DFT results

CuPdSrGe₂ in #119
functional: DFT-LDA
remark: doubtful: it includes the strain energy of another functional's geometry
heat of formation: -0.6 eV/atom

Mn8Co4Si3Ge in P-43m
functional: DFT (PBEsol)
heat of formation: -0.4 eV/atom

TeSeF in #2, nanosheet, 1 layer thick
functional: r2SCAN+D3(BJ)
heat of formation: -0.7 eV/atom

In₂S₅ in #12
functional: r2SCAN+D3(BJ)
heat of formation: -0.4 eV/atom

SnNi₅Se₂ in #139, nanosheet, 1 layer thick
functional: TM
remark: doubtful: it includes the strain energy of another functional's geometry
heat of formation: -0.3 eV/atom

Re2S3Se in P-1
functional: r2SCAN+D3(BJ)
heat of formation: -0.7 eV/atom

Cd₂BaCs₂Se₄ in #12
functional: SevenNet-0+D3(BJ) (machine-learned potential)
heat of formation: -1.2 eV/atom

Ti4GaC2S in P-6m2
functional: SOGGA
remark: doubtful: it includes the strain energy of another functional's geometry
heat of formation: -1.1 eV/atom

NiRhV₆ in #200
functional: MS-B86bl
heat of formation: -0.3 eV/atom

Co₂RhIr₅Zr₈ in #8
functional: HSE06 hybrid DFT
remark: doubtful: it includes the strain energy of another functional's geometry
heat of formation: -0.8 eV/atom

Nb₄B₂SnS in #187
functional: DFT-LDA
remark: doubtful: it includes the strain energy of another functional's geometry
heat of formation: -0.8 eV/atom

W₂Nb₂O₁₁ in #166, nanosheet, 1 layer thick
functional: r2SCAN+D3(BJ)
heat of formation: -2.5 eV/atom

BiIn₂NaI₆ in #146
functional: DFT-LDA
heat of formation: -0.9 eV/atom

Rb₃CsOBr₂ in #71
functional: DFT (PBEsol)
heat of formation: -1.5 eV/atom

NbCoP in Pnma
functional: r2SCAN+rVV10
heat of formation: -0.9 eV/atom

SnMgSi₂O₆ in #15
functional: r2SCAN meta-GGA
heat of formation: -2.6 eV/atom

Zr3O in P-31c
functional: DFT-LDA
remark: doubtful: it includes the strain energy of another functional's geometry
heat of formation: -1.6 eV/atom

Sn₂GeS₂Se₄ in #12
functional: SCAN+rVV10
remark: doubtful: it includes the strain energy of another functional's geometry
heat of formation: -0.3 eV/atom

GaNi₂V in #139
functional: DFT (PBEsol)
heat of formation: -0.3 eV/atom

Ti2CuAl3 in P63/mmc
functional: HSE06 hybrid DFT
remark: doubtful: it includes the strain energy of another functional's geometry
heat of formation: -0.4 eV/atom

GaNi₄Sc₄Si₃ in #10
functional: r2SCAN meta-GGA
heat of formation: -0.7 eV/atom

PtRu₃GeSi₃ in #99
functional: SG4
remark: doubtful: it includes the strain energy of another functional's geometry
heat of formation: -0.5 eV/atom

InIr₂Ti in #123
functional: mBEEF
remark: doubtful: it includes the strain energy of another functional's geometry
heat of formation: -0.6 eV/atom

GaAl₄P₃As₂ in #8
functional: HSE06 hybrid DFT
heat of formation: -0.7 eV/atom